DFT results

compound	system	method	remark	result
N adsorbed as a single atom on CoAl(110) with Al/Co termination and 14.3 Al per nm² preadsorbed	lateral cell area: 0.91 nm²	rev-vdW-DF2	the surface itself rearranges	net Bader charge of the adsorbate -2.49 e; adsorbate-induced work function change -0.10 eV; top harmonic vibrational frequency of the adsorbed species 721 cm-1
N2O/Ir(111) with 3.1 acac nm⁻² preadsorbed	1.61 nm² cell, acac: acetylacetonate	rev-vdW-DF2	an adsorbed state may be short-lived; the layer has a lower arrangement that the search missed; the search may have missed a lower arrangement of the layer	net Bader charge of the adsorbate -0.86 e; adsorbate-induced work function change 0.36 eV; top harmonic vibrational frequency of the adsorbed species 1510 cm-1
Pt(111) with adsorbed MoCl5 and no other surface species or termination layer	coverage 0.94 × 10¹⁴ cm⁻², molecular state	r²SCAN+rVV10	-	net Bader charge of the adsorbate -0.37 e; work function shift upon adsorption 0.26 eV; unsigned net spin moment of the adsorbate by Hirshfeld population analysis 1.76 μB
CH on Si-terminated Mo3Si(110) with 11.1 C atoms per nm² preadsorbed	lateral cell area: 1.35 nm²	rev-vdW-DF2	the surface itself rearranges; the layer rearranges into a lower form than its reference; an adsorbed state may be short-lived; may include a further rebuilding of the surface	net Bader charge of the adsorbate -1.33 e; adsorbate-induced work function change -0.08 eV; top harmonic vibrational frequency of the adsorbed species 3058 cm-1
Co(tmeda)Cl2 adsorbed on Si-terminated CoSi2(111) precovered with 6.1 Co per nm²	1.49 nm² cell, tmeda: tetramethylethylenediamine	rev-vdW-DF2	an adsorbed state may be short-lived	net Bader charge of the adsorbate -0.37 e; adsorbate-induced work function change -1.14 eV; top harmonic vibrational frequency of the adsorbed species 3066 cm-1
H adatom on O-precovered, Si-terminated NbSi2(10-12) (11.7 O/nm²)	lateral cell area: 1.53 nm²	rev-vdW-DF2	the surface itself rearranges; the layer has a lower arrangement that the search missed; may include a further rebuilding of the surface	net Bader charge of the adsorbate -0.61 e; adsorbate-induced work function change 0.00 eV; top harmonic vibrational frequency of the adsorbed species 1317 cm-1
Al(CH3CH(CH2)CH3)(acac) adsorbed on Al/Cu-terminated θ-CuAl2(101)	acac: acetylacetonate	rev-vdW-DF2	-	net Bader charge of the adsorbate -1.01 e; adsorption-induced work function shift Δφ for a surface area of 1.88 nm² per adsorbate -0.41 eV; top harmonic vibrational frequency of the adsorbed species 3061 cm-1
CH2CCHC adsorbed on RuAl(110) exposing both Al and Ru atoms	-	rev-vdW-DF2	-	net Bader charge of the adsorbate -1.54 e; adsorption-induced work function shift Δφ for a surface area of 1.01 nm² per adsorbate -0.35 eV; top harmonic vibrational frequency of the adsorbed species 3049 cm-1
SiHCl2 adsorbed on Si-terminated MnP-type RhSi(011) (axes b < a < c) precovered with 4.4 PF3 per nm²	1.58 nm² cell	rev-vdW-DF2	-	net Bader charge of the adsorbate 0.02 e; adsorbate-induced work function change -0.11 eV; top harmonic vibrational frequency of the adsorbed species 2230 cm-1
SiMe3(NMe2) adsorbed on bare diamond(100), with symmetric dimers (2×1)	coverage 0.99 per nm², intact	r²SCAN+rVV10	a lower magnetic state wasn't used; at best metastable, as a reacted form is lower in r2SCAN+rVV10	net Bader charge of the adsorbate 0.04 e; adsorption-induced vacuum level shift -0.43 eV
thiophene adsorbed on Si(111), with one H on each top Si atom	coverage 0.87 × 10¹⁴ cm⁻², molecular state	r²SCAN+rVV10	-	net Bader charge of the adsorbate 0.01 e; adsorption-induced vacuum level shift -0.09 eV
H2O adsorbed on Ru(10-15) precovered with 1.8 (EtCp) per nm²	1.69 nm² cell	rev-vdW-DF2	-	net Bader charge of the adsorbate -0.03 e; adsorbate-induced work function change 0.00 eV; top harmonic vibrational frequency of the adsorbed species 3497 cm-1
CH2CCH2 adsorbed on Si-terminated NiSi2(111) precovered with 15.6 Ni per nm²	1.15 nm² cell	rev-vdW-DF2	-	net Bader charge of the adsorbate -0.48 e; adsorbate-induced work function change -0.17 eV; top harmonic vibrational frequency of the adsorbed species 3052 cm-1
SiHCl3 adsorbed on Ru/Si-terminated CsCl-type RuSi(110) precovered with 2.1 tmm per nm²	0.97 nm² cell, tmm: trimethylenemethane	rev-vdW-DF2	it may split as it lands	net Bader charge of the adsorbate -0.06 e; adsorbate-induced work function change 0.20 eV; top harmonic vibrational frequency of the adsorbed species 1984 cm-1
SiH3SiHSiH3 adsorbed on Si-terminated TaSi2(10-12) precovered with 11.8 Si per nm²	1.53 nm² cell	rev-vdW-DF2	-	net Bader charge of the adsorbate 0.13 e; adsorbate-induced work function change -0.28 eV; top harmonic vibrational frequency of the adsorbed species 2158 cm-1
NF3 adsorbed on GaN(0001), with OH on three in four of the top Ga atoms and H2O on the rest	coverage 0.95 per nm², intact	r²SCAN+rVV10	the slab has an unscreened polarization field; the surface is metastable, as it has a lower form; at best metastable, as a reacted form is lower in r2SCAN+rVV10	net Bader charge of the adsorbate -0.01 e; adsorption-induced vacuum level shift 0.03 eV